Simulation summary

[DFT-PBEsol] Al5C3N (space group P63mc): B_0 = 170 GPa
[MACE-MPA-0 (machine-learned potential)] Mg2SrUO6 (space group R-3): B_0 = 112 GPa